Q: What does HSE06 give for Y2CS (No. 166)?
A: The calculated Eg is 0.43 eV.

Q: What does r2SCAN give for AgCrSnSe4 (Imma)?
A: The Sn 5p orbital occupancy per atom is 2.0, the Se 4p orbital occupancy per atom is 4.6 and the barycentre of the filled part of the Se 4p band referenced to the valence band edge Ev is -2.74 eV.

Task: estimate the r2SCAN result for ZrNiSb (No. 62).
Answer: R(450 nm) 45 %, R(550 nm) 48 %, R(633 nm) 48 % and R(650 nm) 48 %

Q: What does r2SCAN give for MgVPt2 (No. 123)?
A: The Bader partial charge averaged over Mg sites is 1.60 e, the Bader partial charge averaged over V sites is 1.23 e and the Bader partial charge averaged over Pt sites is -1.41 e.

Q: What does r2SCAN give for Y3Sc (No. 44)?
A: The magnetization M is 0.67 Bohr magnetons per atom.

Q: What does r2SCAN give for TiPt2Zn2Ga (No. 26)?
A: The λ_dip (reflectance) is 610 nm and the reflectance at the dip is 50 %.

Task: estimate the r2SCAN result for Sc5Au4Sn (No. 123).
Answer: ωp 4.24 eV, square root of the mean-square Fermi velocity 4.54 ×10⁵ m/s, ρλ 13.8 ×10⁻¹⁶ Ω m², minimum plasma frequency 3.26 eV, maximum plasma frequency 4.65 eV and ρλ along the most favorable axis 11.6 ×10⁻¹⁶ Ω m²

Task: estimate the r2SCAN+rVV10 result for LiEuPSe4 (No. 40).
Answer: electron effective mass for density of states calculations 1.1 m_e, CB effective density of states at room temperature 2.7e+19 per cm³, separation between the lowest conduction band and the next one of the same spin 0.71 eV, hole DOS effective mass 26 m_e, effective density of states in the valence band at room temperature 3.3e+21 per cm³ and energy separation to the next valence band of the same spin 0.00 eV

Q: What does r2SCAN+U give for Bi5V2O12 (No. 5)?
A: The average Bader volume of Bi is 17.8 Å^3, the average Bader volume of V is 6.8 Å^3 and the average Bader volume of O is 13.9 Å^3.

Task: estimate the r2SCAN result for Y4IrSi3 (Pmm2).
Answer: Y 4d orbital occupancy per atom 2.1, occupied Y 4d band center relative to the Fermi level -2.10 eV, Ir 5d orbital occupancy per atom 8.1, occupied Ir 5d band center relative to the Fermi level -2.80 eV, Si 3p orbital occupancy per atom 3.0 and occupied Si 3p band center relative to the Fermi level -3.01 eV

Q: What does r2SCAN give for Ba2Ti11O24 (No. 1)?
A: The stiffness coefficient c44 is 55.1 GPa, the stiffness coefficient c55 is 68.0 GPa, the stiffness coefficient c66 is 31.9 GPa, the stiffness coefficient c14 is -7.4 GPa, the stiffness coefficient c15 is -1.2 GPa and the stiffness coefficient c16 is 31.4 GPa.

Task: estimate the HSE06 result for C12H16N2O4S2 (P21).
Answer: calculated smallest valence-to-conduction band separation at the same k-point 3.65 eV and calculated energy gap including spin-orbit interaction 3.61 eV

Task: estimate the r2SCAN result for Ge(SeO3)2 (No. 14).
Answer: bulk/shear modulus ratio 1.51, longitudinal acoustic velocity 4.42 km s⁻¹, shear-wave speed cs 2.62 km s⁻¹, mean acoustic wave velocity 2.90 km s⁻¹, Debye temperature TD 357 K and minimal lattice thermal conductivity (k_min) 0.92 W m-1 K-1

Q: What does r2SCAN+U+rVV10 give for orthorhombic CuGeO3 (Pmma)?
A: The Cu 3d orbital occupancy per atom is 9.2, the barycentre of the filled part of the Cu 3d band referenced to the valence band edge Ev is -3.15 eV, the Ge 4s orbital occupancy per atom is 0.5, the barycentre of the filled part of the Ge 4s band referenced to the valence band edge Ev is -8.05 eV, the Ge 4p orbital occupancy per atom is 1.0 and the barycentre of the filled part of the Ge 4p band referenced to the valence band edge Ev is -4.98 eV.

Task: estimate the r2SCAN result for Cu3Au8Zn2 (No. 65).
Answer: worst-axis ρ0λ 14.2 ×10⁻¹⁶ Ω m²

Task: estimate the r2SCAN+rVV10 result for RbTl2Br3 (Immm).
Answer: electron effective mass for density of states calculations 1.6 m_e, CB effective density of states at room temperature 5.1e+19 per cm³, ΔE to next CB 0.35 eV, valence-band hole effective mass 0.89 m_e, hole DOS effective mass 2.5 m_e and effective density of states in the valence band at room temperature 1e+20 per cm³

Q: What does r2SCAN give for AlPuF6 (No. 225)?
A: The energy above the convex hull is 93 meV per atom, the cohesion energy is 5.45 eV/atom and the mass density is 4.64 g/cm3.

Q: What does r2SCAN give for Yb2ScSbO6 (P21/c)?
A: The hyperbolic spectral bandwidth Δ(ħω) is 0.00 eV and the average interband dielectric loss factor ε″ over the 800–2500 nm band is 4.9.

Q: What does r2SCAN give for MgTiRh2 (No. 123)?
A: The (Vxx − Vyy)/Vzz at the Rh site is 0.00.

Q: What does r2SCAN give for NaCuHfTeSe2 (No. 63)?
A: The cell volume per atom is 24.0 Å^3/atom.

Q: What does r2SCAN give for SrGa2(P2O7)2 (P-1)?
A: The stiffness coefficient c24 is 16.3 GPa, the stiffness coefficient c25 is -16.8 GPa, the stiffness coefficient c26 is 9.0 GPa, the stiffness coefficient c34 is -14.0 GPa, the stiffness coefficient c35 is -0.8 GPa and the stiffness coefficient c36 is 15.6 GPa.

Task: estimate the r2SCAN result for CaPtAuSb2 (No. 11).
Answer: real part ε1 of the complex permittivity for 633 nm light 0.23 and imaginary permittivity ε″ at 633 nm 14

Task: estimate the r2SCAN+rVV10 result for Ba2CaPt4Sb3 (No. 115).
Answer: real part ε1 of the complex permittivity for 633 nm light 1.2 and imaginary permittivity ε″ at 633 nm 13

Q: What does r2SCAN give for K2Ni12As7 (No. 174)?
A: The ωp is 2.49 eV, the square root of the mean-square Fermi velocity is 2.28 ×10⁵ m/s, the ρλ is 20.8 ×10⁻¹⁶ Ω m², the minimum plasma frequency is 1.57 eV, the maximum plasma frequency is 3.70 eV and the ρλ along the most favorable axis is 10.4 ×10⁻¹⁶ Ω m².